[HSE03] B19 MoRh [Pmma]: DOS within ~0.2 eV of E_F = 0.672 states/eV per atom, mean Fermi velocity ⟨v_F⟩ = 6.062 10⁵ m/s
[r2SCAN meta-GGA] MgSc₂N(10-10) slab [P6₃/mmc], 8.3-Å-thick slab: DOS within ~0.2 eV of E_F = 0.901 states/eV per atom
[r2SCAN meta-GGA] Fe₅Co₄Pd(110) slab [P4/m], 9.0-Å-thick slab: DOS within ~0.2 eV of E_F = 0.517 states/eV per atom, spin polarization near the Fermi level = -47.25 %, largest atomic spin magnetic moment = 3.318 μ_B
[r²SCAN+D3(BJ)-ATM] Cu₂Al(001) slab [I4₁/amd], 5.6-Å-thick slab: DOS within ~0.2 eV of E_F = 0.396 states/eV per atom
[HSE06 hybrid DFT] Hf2RhZn [P4/mmm], (110) surface, 7.0 Å film: DOS within ~0.2 eV of E_F = 0.380 states/eV per atom
[r²SCAN+SOC] Rh₃Ga(111) slab [Pm-3m], 6.6-Å-thick slab: DOS within ~0.2 eV of E_F = 1.108 states/eV per atom
[r2SCAN meta-GGA] Sc₆As₂S(110) slab [C2/m], 7.0-Å-thick slab: DOS within ~0.2 eV of E_F = 1.355 states/eV per atom
[r²SCAN+D4+SOC] Mg4Ag5Bi [P4/mmm]: DOS within ~0.2 eV of E_F = 0.319 states/eV per atom
[WC] Co2Ni3Al2 [C2/m], (110) surface, 9.8 Å film: DOS within ~0.2 eV of E_F = 0.990 states/eV per atom, spin polarization near the Fermi level = -44.13 %, largest atomic spin magnetic moment = 1.374 μ_B
[HSE06 hybrid DFT] Hf₂O(010) slab [Pnnm], 8.5-Å-thick slab: DOS within ~0.2 eV of E_F = 0.675 states/eV per atom
[HSE06 hybrid DFT] Ti₅In, thin film exposing the (010) face, ~12 Å thick: DOS within ~0.2 eV of E_F = 0.998 states/eV per atom
[DFT (PBEsol)] ordered SrMg₀.₅Zn₀.₅(110) slab [Fm-3m], 11.2-Å-thick slab: DOS within ~0.2 eV of E_F = 0.934 states/eV per atom